Calculated properties

Ge diffusion along the Σ11 (113)[1-10] symmetric tilt grain boundary in fcc Rh
functional: RPBE
remark: the same calculation in r2SCAN missed its lab check
activation energy including any defect formation (along [1-10]): 2.21 eV
activation energy including any defect formation (along [33-2]): 2.69 eV
activation energy in the easiest direction minus the bulk's: -0.65 eV
activation energy in the easiest direction minus the bulk's, plus the segregation energy: -0.93 eV

As diffusing along the Σ11 (113)[1-10] STGB of fcc Ir
functional: DFT (r2SCAN)
remark: this method missed its lab check
activation energy including any defect formation (along [1-10]): 2.56 eV